DFT results

pyrite platinum diphosphide(0 0 1), slab thickness = 11.4 Å / DFT-PBEsol / CBM depth below vacuum: 5.20 eV
wurtzite SiGe(10-10) (P6₃mc, #186), 10.1 Å thick hydrogen-passivated film / DFT-r2SCAN / CBM depth below vacuum: 3.47 eV
Ge₂STe(0 1 0) (Cm, #8), slab thickness = 8.1 Å / HSE06@PBE / CBM depth below vacuum: 3.80 eV
diamond-cubic Ge (Fd-3m), (001) surface, 5.7 Å film, hydrogen-capped / DFT-PBEsol / CBM depth below vacuum: 3.27 eV
ilmenite nickel titanate(0001), slab thickness = 9.2 Å / PBEsol+U / CBM depth below vacuum: 3.36 eV
SnPbSe₂(11-20) (R-3m, #166), slab thickness = 4.3 Å / DFT-r2SCAN / CBM depth below vacuum: 3.30 eV
CdSe (cadmium selenide) (P6₃/mmc, #194), (11-20) slab, slab thickness = 10.2 Å / PBEsol+D3(BJ) / CBM depth below vacuum: 4.95 eV; vs measured: CdSe (P63mc): electron affinity = 4.95 eV (approximate value)
Zn₂CdS₂Se(1 0 0) (Imm2, #44), slab thickness = 4.0 Å / revPBE / CBM depth below vacuum: 2.88 eV